Task: estimate the DFT-PBEsol result for In substituting for Ga in a sheet of GaBNP (1 in 8).
Answer: theoretical widest band gap in the vicinity of the Fermi level 1.317 eV and theoretical ε(lowest unoccupied) − ε(highest occupied) 1.317 eV

Q: What does HSE12 give for arsenic substituting for selenium (site 2 of 2) in ordered Rb0.5K0.5LiSe (P4mm) (site fraction 1/8) (remark: doubtful: the cells may be in different spin or electronic states, so their differences needn't come from the stated change)?
A: The theoretical widest band gap in the vicinity of the Fermi level is 1.535 eV and the theoretical ε(lowest unoccupied) − ε(highest occupied) is 1.141 eV.

Q: What does evGW0@r²SCAN give for the neutral strontium self-interstitial in PbSr3Te4 (P4/mmm) (32-atom simulation cell)?
A: The theoretical widest band gap in the vicinity of the Fermi level is 1.333 eV and the theoretical ε(lowest unoccupied) − ε(highest occupied) is 1.333 eV.

Q: What does DFT-HSE06 give for hafnium substituting for tantalum in copper(II) tantalate (CuTa2O6) (P-1) (site fraction 1/8) (remark: not the ground state; doubtful)?
A: The theoretical widest band gap in the vicinity of the Fermi level is 2.082 eV.
Experimentally, undoped CuTa2O6 (phase not stated) has a band gap of 2.4 eV.